With DFT (r2SCAN), we obtain for interstitial O near the interface of amorphous ZrO2 on amorphous Al2O3 (5.1 Å into the amorphous Al2O3 from interface 2, bonded to 2 O at charge +2, bonded to 3 Al at charge -2) (remark: one site in one model; the defect moves or rebonds away from this site; its depth differs with its charge; the same calculation in HSE06 missed its lab check) an effective correlation energy U for defect charge q = +1 of -0.22 eV and an effective correlation energy U for defect charge q = 0 of 1.06 eV.

With harmonic transition-state theory on r²SCAN+rVV10//rev-vdW-DF2, we obtain for the reaction AlH3(N(CH3)3)* → AlH2(N(CH3)3)* + H* on Al/Ru-terminated RuAl(110) (remark: the same calculation in rev-vdW-DF2 missed its lab check on barriers; it probably has a faster way to split; the slab's lower magnetic state isn't used) a log10 of the forward rate constant in s⁻¹ at 200 °C of 12.8, a log10 of the forward rate constant in s⁻¹ at 300 °C of 12.9, a log10 of the forward rate constant in s⁻¹ at 400 °C of 13.0, a log10 of the reverse reaction rate per site in s⁻¹ at unit coverages and 300 °C of 8.4 and a common logarithm of the reaction probability per molecule striking the surface from the gas at 300 °C of 0.0.

With DD-r²SCAN, we obtain for a defect pair of a carbon dopant on an oxygen site and potassium in an interstitial position in low quartz (silicon(IV) oxide) (spin state with total moment 0 μB for defect charge +3 and 1 μB for defect charge +2) (remark: it has rearranged away from the named sites; the same atoms are lower as another defect; the pair isn't bound at some charges; an unsure charge correction; one vibration describes it poorly; such barriers missed their lab check, and real ones can be far lower) a height of the crossing point above the initial-state minimum in the configuration coordinate diagram, hole capture at q = +2 of 0.00 eV and a Marcus activation energy for hole capture by the defect in charge state +2 of 0.00 eV.

With r²SCAN + harmonic transition-state theory, we obtain for fluorine interstitial migration in zirconium [P63/mmc] (fastest diffusion direction, nearly isotropic, p(HF) = p(H2) = 1 bar, assuming a dilute solution and no compound formation) (remark: not checked against measurements; beyond the dilute limit, so only a formal value) a common logarithm of the permeability coefficient in atoms per metre per second at 100 °C of 19.7, a common logarithm of the permeability coefficient in atoms per metre per second at 400 °C of 18.9 and a common logarithm of the permeability coefficient in atoms per metre per second at 800 °C of 18.6.

With DFT (PBEsol), we obtain for the band of the bend of CH bonded to two C and two Ru (mixed with the bend of CH bonded to two C and Ru; the higher in wavenumber of 2 such; one mode per cell) at the reacting site before the step C5H5* → C5H4* + H* (earlier: Cp is adsorbed alone) on clean Ru(0001) (cell area 1.0 nm²) (remark: such values missed their lab check in r2SCAN+rVV10) a ν̃_harm of 873 cm⁻¹.

Calculations on AlI3 adsorbed on the mixed aluminum/scandium-terminated (111) face of Al3Sc already covered with 8.6 chlorine atoms per square nanometer (surface cell area 1.16 nm²) with rev-vdW-DF2 yield a maximum Al–I bond distance in the adsorbate of 2.52 angstrom.

Calculations on SiH3(NMe2) adsorbed on Si(100)-(2×1), with one Br on each dimer atom (coverage 0.85 per nm², intact) with r²SCAN+rVV10 yield a nearest nonbonded approach of adsorbate N to surface Br of 3.08 angstrom and a largest Δr(Si–H) upon adsorption of 0.011 angstrom.

With ωB97M-V//r²SCAN+rVV10, we obtain for the reaction Zr(CF3COO)2* + CF3COOH(g) → Zr(CF3COO)3* + H* (on O) at a top Zr atom (originally bonded to 6 O) on clean monoclinic ZrO2(-111) surface (1.33 nm² surface cell) (remark: not checked against measurements; a state may be metastable) a ligand-uptake reaction energy of -2.10 eV.

Calculations on an iridium dopant on an aluminum site in gallium aluminum phosphide (Ga3AlP4) [P-43m] (alloy with ordered site occupancies) with DD-RSH-CAM (remark: spin-orbit coupling matters here, and is left out; less sure for a partly filled d or f shell; a charge may not be stable; a lower state may be missing) yield a (2+/+) defect level above the top of the valence band of 0.30 eV and a (2+/+) defect level below the bottom of the conduction band of 2.08 eV.

Calculations on intergranular diffusion of Be along the Σ5 (310)[001] symmetrical tilt boundary in fcc Rh with DFT (PBEsol) (remark: the same calculation in r2SCAN missed its lab check) yield a segregation energy from the energetically most favorable site in bulk rhodium (negative if exothermic) of -0.97 eV.

With HSE06 on r²SCAN geometries, we obtain for an O atom (bonded to 1 In, 1 Ga and 2 Zn; 2.93 Å from the defect) at an O vacancy holding two H (charge 0; as two H on metals; the missing O was bonded to 2 Ga and 2 Zn; nearest metals Zn at 1.9 Å, Ga at 2.0 Å, Ga at 2.1 Å, Zn at 2.4 Å and Zn at 3.4 Å) in amorphous phase of In-Ga-Zn-O with 1:3:2 cation stoichiometry (remark: such values missed their lab check; a learned potential made the glass) a ¹⁷O quadrupole coupling constant (C_Q) of 4.24 MHz.

With DFT (PBEsol), we obtain for a rutile TiO2 supercell (16 formula units) with 1 Zn and 2 Sb substituting for Ti atoms (lowest-energy config. found, stress = 0, SG P1, ideal rutile axes, a ≤ b) (remark: not checked against measurements; the rutile cell can't hold a distortion that may lower it) a cell parameter a of 4.621 angstrom, a b-axis length of 4.625 angstrom, a lattice parameter c of 2.970 angstrom, a volume per formula unit of 31.73 Å3 and a max(abs(α − 90°), abs(β − 90°), abs(γ − 90°)) of 0.2 degrees.

With LAK on r²SCAN geometries, we obtain for AlN (P63mc) with Sc on 2.78% of the Al sites (1.3×10²¹ cm⁻³) (periodic array of neutral dopants, at the undoped r2SCAN lattice, no spin-orbit coupling) (remark: not checked against measurements) a number of itinerant carriers in the host bands per dopant of 0.00.

Calculations on Ni(dmap)2 adsorbed on Ni/Si-terminated NiSi(010) (axes b < a < c) (dmap: 1-dimethylamino-2-propoxide) with RPBE//rev-vdW-DF2 (remark: the same calculation in rev-vdW-DF2 missed its lab check on binding energies; some starts fell apart, so it may be short-lived; may include a sideways shift of the top layer, which this method favours) yield a G_ads (harmonic), 10 Pa, 200 °C of -0.22 eV, a G_ads (harmonic), 10 Pa, 300 °C of 0.06 eV and a G_ads (harmonic), 10 Pa, 400 °C of 0.33 eV.

Calculations on the gas-phase protolysis Co(acac)2 + (CH3)3CNH2 → Co((CH3)3CNH)(acac) + Hacac (Hacac: acetylacetone (enol), acac: acetylacetonate) with ωB97X-D3(BJ) yield an entropy of reaction at 298 K and 1 bar of 28.6 J/(mol K) and a zero-point energy difference (products minus reactants) of -3.7 kJ/mol.

Calculations on cobalt in an interstitial position in bixbyite dysprosium(III) oxide with DFT (r2SCAN) (remark: a lower state may be missing; 4f moments left out) yield a number of unpaired electrons per defect of charge +4 of 1, a number of unpaired electrons per defect of charge +3 of 0.0, a number of unpaired electrons per defect of charge +2 of 3, a number of unpaired electrons per defect of charge +1 of 2, a number of unpaired electrons per defect of charge -1 of 0.0 and a μ_Co in the PAW sphere at defect charge state q = +4 of 1.01 Bohr magnetons.